Formula & Space group & Theory & Elastic Debye temperature [K] & expt. \\
\hline
orthorhombic In$_2$Al$_2$As$_3$Sb & Pmm2 & PET-OMat-S (machine-learned potential) & 268.4 & - \\
cubic ZrAuZn$_2$ & Fm$\bar{3}$m & DFT (PBEsol) & 261.5 & - \\
cubic VRuIrGa & F$\bar{4}$3m & DFT (PBEsol) & 341.5 & - \\
TaB2 & Pmmn & rev-vdW-DF2 & 572.9 & TaB2 (P6/mmm): Debye temperature 452 K (calorimetric, low temperature, acoustic modes only convention, low-temperature heat capacity) \\
orthorhombic Hf$_2$SeS & Imma & r2SCAN meta-GGA & 280.6 & - \\
GaAl2P3 & Imm2 & GFN1-xTB (tight binding) & 439.5 & - \\
ScHfZnCd & P4mm & DFT (PBEsol) & 239.6 & - \\
orthorhombic Cd$_7$S$_4$Te$_3$ & Imm2 & Stillinger-Weber (force field) & 249.5 & - \\
tetragonal Cu$_2$ZnI$_4$ & P$\bar{4}$2m & DFT (PBEsol) & 168.0 & - \\
MoNi & P4/mmm & HISS & 483.7 & - \\
SrCaC4N4S4 & C2, monoclinic & DFT (PBEsol) & 324.7 & - \\
monoclinic Na$_2$TlInCl$_4$ & P2/m & DFT (PBEsol) & 175.7 & - \\